Simulation summary

HSE06 on r2SCAN+rVV10 geometries gives tetragonal (P42/nmc) HfO2 with La on 12.5% of the cation sites and F on 6.25% of the anion sites (stress-free, one quasi-random Hf28La4O60F4 cell) (remark: not checked against measurements; the tetragonal cell is distorted, and is tetragonal only on average) a highest filled level relative to the polar Pca21 phase's (aligned at the anions) of -0.13 eV and a lowest empty level relative to the polar Pca21 phase's (aligned at the anions) of -0.16 eV.
HSE06 on r2SCAN+rVV10 geometries gives the antipolar Pbca phase of ZrO₂ with Lu and Nb substituted on 3.12% and 3.12% of the cation sites, respectively (stress-free, one quasi-random Zr30LuNbO64 cell) (remark: not checked against measurements) a highest filled level relative to the polar Pca21 phase's (aligned at the anions) of -0.13 eV and a lowest empty level relative to the polar Pca21 phase's (aligned at the anions) of -0.06 eV.
HSE06 on r2SCAN+rVV10 geometries predicts that P42/nmc-phase ZrO₂ whose cation sites are 3.12% Nb and whose anion sites are 1.56% N (stress-free, one quasi-random Zr31NbO63N cell) (remark: not checked against measurements) has a highest filled level relative to the polar Pca21 phase's (aligned at the anions) of -0.05 eV and a lowest empty level relative to the polar Pca21 phase's (aligned at the anions) of 0.20 eV.
HSE06 on r2SCAN+rVV10 geometries predicts that 12.5 cat.% Y + 6.25 cat.% Ge co-doped tetragonal Hf₀.₅Zr₀.₅O₂ (P42/nmc) with compensating O vacancies on 3.12% of O sites (stress-free, one quasi-random Hf13Zr13Y4Ge2O62 cell) (remark: not checked against measurements) has a highest filled level relative to the polar Pca21 phase's (aligned at the anions) of 0.04 eV and a lowest empty level relative to the polar Pca21 phase's (aligned at the anions) of 0.21 eV.
HSE06 on r2SCAN+rVV10 geometries gives Sc/Ta co-doped orthorhombic Pbcn HfO₂ with 12.5% Sc and 12.5% Ta on the cation sites (stress-free, one quasi-random Hf24Sc4Ta4O64 cell) (remark: not checked against measurements) a highest filled level relative to the polar Pca21 phase's (aligned at the anions) of -0.35 eV and a lowest empty level relative to the polar Pca21 phase's (aligned at the anions) of 0.19 eV.
HSE06 on r2SCAN+rVV10 geometries gives monoclinic P21/c HfO₂ doped with 18.8% Sn on the cation sites (stress-free, one quasi-random Hf26Sn6O64 cell) (remark: not checked against measurements) a highest filled level relative to the polar Pca21 phase's (aligned at the anions) of 0.09 eV and a lowest empty level relative to the polar Pca21 phase's (aligned at the anions) of -0.09 eV.
HSE06 on r2SCAN+rVV10 geometries gives Zn-doped, O-deficient tetragonal HfO₂ (P42/nmc) with Zn on 9.38% of cation sites and compensating vacancies on 4.69% of O sites (stress-free, one quasi-random Hf29Zn3O61 cell) (remark: not checked against measurements; the tetragonal cell is distorted, and is tetragonal only on average) a highest filled level relative to the polar Pca21 phase's (aligned at the anions) of -0.04 eV and a lowest empty level relative to the polar Pca21 phase's (aligned at the anions) of 0.68 eV.
HSE06 on r2SCAN+rVV10 geometries predicts that tetragonal (P42/nmc) HfO2 with Y on 6.25% of the cation sites, Ti on 3.12% of the cation sites and compensating vacancies on 1.56% of the O sites (stress-free, one quasi-random Hf29Y2TiO63 cell) (remark: not checked against measurements) has a highest filled level relative to the polar Pca21 phase's (aligned at the anions) of -0.12 eV and a lowest empty level relative to the polar Pca21 phase's (aligned at the anions) of 0.93 eV.
HSE06 on r2SCAN+rVV10 geometries predicts that Ba-doped antipolar orthorhombic Pbca Hf₀.₅Zr₀.₅O₂ with 6.25% Ba on the cation sites and 3.12% charge-compensating O vacancies on the O sites (stress-free, one quasi-random Hf15Zr15Ba2O62 cell) (remark: not checked against measurements) has a highest filled level relative to the polar Pca21 phase's (aligned at the anions) of -0.11 eV and a lowest empty level relative to the polar Pca21 phase's (aligned at the anions) of 0.07 eV.
HSE06 on r2SCAN+rVV10 geometries gives antipolar Pbca Hf₀.₅Zr₀.₅O₂ co-doped with 6.25% La and 6.25% Ga on the cation sublattice and charge-compensated by 3.12% vacancies on the O sublattice (stress-free, one quasi-random Hf14Zr14La2Ga2O62 cell) (remark: not checked against measurements) a highest filled level relative to the polar Pca21 phase's (aligned at the anions) of 0.05 eV and a lowest empty level relative to the polar Pca21 phase's (aligned at the anions) of 0.37 eV.
HSE06 on r2SCAN+rVV10 geometries gives antipolar orthorhombic (Pbca) ZrO2 with Y on 6.25% of the cation sites and Ta on 6.25% of the cation sites (stress-free, one quasi-random Zr28Y2Ta2O64 cell) (remark: not checked against measurements) a highest filled level relative to the polar Pca21 phase's (aligned at the anions) of -0.12 eV and a lowest empty level relative to the polar Pca21 phase's (aligned at the anions) of -0.15 eV.
HSE06 on r2SCAN+rVV10 geometries gives Lu/Ta co-doped orthorhombic Pbcn Hf₀.₅Zr₀.₅O₂ with 6.25% Lu and 6.25% Ta on the cation sites (stress-free, one quasi-random Hf14Zr14Lu2Ta2O64 cell) (remark: not checked against measurements) a highest filled level relative to the polar Pca21 phase's (aligned at the anions) of -0.37 eV and a lowest empty level relative to the polar Pca21 phase's (aligned at the anions) of 0.12 eV.
HSE06 on r2SCAN+rVV10 geometries predicts that Sn-doped t-Hf₀.₅Zr₀.₅O₂ (P42/nmc, 18.8% Sn on cation sites) (stress-free, one quasi-random Hf13Zr13Sn6O64 cell) (remark: not checked against measurements) has a highest filled level relative to the polar Pca21 phase's (aligned at the anions) of -0.10 eV and a lowest empty level relative to the polar Pca21 phase's (aligned at the anions) of 0.20 eV.
HSE06 on r2SCAN+rVV10 geometries gives the antipolar Pbca phase of ZrO₂ with Gd and Nb substituted on 6.25% and 6.25% of the cation sites, respectively (stress-free, one quasi-random Zr28Gd2Nb2O64 cell) (remark: not checked against measurements; 4f levels left out) a highest filled level relative to the polar Pca21 phase's (aligned at the anions) of -0.12 eV and a lowest empty level relative to the polar Pca21 phase's (aligned at the anions) of -0.10 eV.
HSE06 on r2SCAN+rVV10 geometries predicts that 6.25 cat.% Gd + 3.12 cat.% Ti co-doped tetragonal HfO₂ (P42/nmc) with compensating O vacancies on 1.56% of O sites (stress-free, one quasi-random Hf29Gd2TiO63 cell) (remark: not checked against measurements; 4f levels left out) has a highest filled level relative to the polar Pca21 phase's (aligned at the anions) of -0.11 eV and a lowest empty level relative to the polar Pca21 phase's (aligned at the anions) of 0.93 eV.
HSE06 on r2SCAN+rVV10 geometries gives tetragonal (P42/nmc) Hf0.25Zr0.75O2 with Ge on 6.25% of the cation sites (stress-free, one quasi-random Zr23Hf7Ge2O64 cell) (remark: not checked against measurements) a highest filled level relative to the polar Pca21 phase's (aligned at the anions) of -0.09 eV and a lowest empty level relative to the polar Pca21 phase's (aligned at the anions) of 0.29 eV.